Computed values

r²SCAN gives LaZnGe [P-6m2] a density of 6.60 g/cm^3, an energy relative to competing phases of 12 meV/atom, an atomisation energy per atom of 3.88 eV/atom and a density of states at the Fermi level of 0.56 per eV per atom.
r²SCAN predicts that NaNdTi₂O₆ [#26] (remark: without LO-TO splitting) has an ω_max(Γ) of 829 1/cm.
r²SCAN gives Ca₂TiGeO₆ [#14] a formation energy from the elements of -2.96 eV/atom.
r2SCAN+rVV10 gives LiCaYN2 [P3m1] a formation energy from the elements of -1.22 eV/atom.
r2SCAN+rVV10 gives K₂GeH₆ [#225] a magnetic moment per atom of 0.00 μB per atom.
r²SCAN predicts that ordered Ba₀.₂₅Sr₀.₇₅Cu₂O₄ [#81] has a magnetic moment per atom of 0.00 μB per atom.
r²SCAN predicts that BaGeF₆ [#166] has an optical dielectric constant of 2.27.
r²SCAN predicts that RuZn [P4/nmm] has a formation energy from the elements of -0.07 eV/atom.
Experiment gives Bi2GeTe4 (R-3m) a density of 7.512 g/cm³ (trigonal, X-ray density). r2SCAN+rVV10 gives Bi₂GeTe₄ [#166] a density of 7.31 g/cm^3, an energy relative to competing phases of 22 meV/atom and an atomisation energy per atom of 2.93 eV/atom.
In experiments on Cs2ZrO3 (Cmcm), the density is 5.2 g/cm³ (orthorhombic, theoretical (X-ray) density). r2SCAN+rVV10 predicts that Cs₂ZrO₃ [#63] has a density of 5.27 g/cm^3, an energy relative to competing phases of -82 meV/atom and an atomisation energy per atom of 5.41 eV/atom.
r2SCAN+rVV10 gives BaPTe3 [P21/c] (remark: without LO-TO splitting) an ω_max(Γ) of 400 1/cm.
r²SCAN predicts that CsTaO₃ [#160] has a magnetic moment per atom of 0.00 μB per atom.
HSE06, of the electrons alone, at long wavelengths gives NaI₂O₄F₃ [#12] a RI of 1.629 and an optical anisotropy Δn of 0.215.
r2SCAN+rVV10 predicts that K2AgBi [Cmcm] has a formation energy from the elements of -0.40 eV/atom.
the learned potential PET-MAD, at its own relaxed structure and not DFT's gives delafossite AgTaN2 [R-3m] a V0 (MLIP-relaxed structure) of 13.46 Å³ per atom, a formation energy from a machine learning potential at its own optimized geometries of -0.597 eV/atom and a formation energy with respect to competing phases, with relaxations and energies from the same ML interatomic potential of 251 meV/atom.
r2SCAN+D4 gives Bi3CdO5I [P-1] a formation energy from the elements of -1.22 eV/atom.
r2SCAN+rVV10 gives Li2NiN [P6/mmm] a minimum principal-axis plasma energy ħω_p,min of 2.07 eV, a fraction of incident solar radiation absorbed by a flat surface of 53 %, a localized surface plasmon resonance quality factor −ε1/ε2 at 633 nm of 0.03, an optical reflectivity at a wavelength of 633 nm of 47 %, a T_vis (daylight, 10 nm thick film) of 58 % and a difference in %R between polarizations (λ = 633 nm) of 55 points.
r2SCAN+D4 predicts that HfGeTe₄ [#36] has a computed smallest valence-to-conduction band separation at the same k-point of 0.63 eV.
PBEsol gives SrCaHg2 [Fm-3m] (wavelength: 633, thickness: 10) a minimum principal-axis plasma energy ħω_p,min of 5.41 eV, an optical transmission window width above the lowest-energy plasmon of 0.00 eV, an optical reflectivity at a wavelength of 633 nm of 67 %, a localized surface plasmon resonance quality factor −ε1/ε2 at 633 nm of 0.95, a L* of 85 and an a* value of -1.
r2SCAN+D4 gives 3R-MoSeS a formation energy from the elements of -0.87 eV/atom.
r2SCAN, for the best-conducting or the mean polarisation gives PdIn2 [Fm-3m] a lowest plasmon resonance energy (max-conductivity or avg. polarization) of 11.90 eV.
Boltzmann equation in PET-MAD, on a structure that the potential relaxed and DFT didn't predicts that Ba₂ZnSb₂ [#72] (temperature: 300) has a κC/(κP + κC) at 300 K (phonon BTE, ML potential) of 8 %, a MLIP-BTE ratio of four-phonon to total scattering for heat-conducting modes at T = 300 K of 8 % and a thermal-conductivity-weighted median phonon mean free path at 300 K from the BTE with a machine-learning interatomic potential of 15.3 nm.
r2SCAN, of the electrons alone, at long wavelengths gives stannite Cu₂HgGeS₄ [#121] a RI of 3.246 and an optical anisotropy Δn of 0.064.
RPBE predicts that SrGeS₂ [#11] (compare: mixture) has a V_RPBE of 30.95 Å³ per atom and a RPBE enthalpy of formation ΔHf at 0 K of -1.191 eV/atom.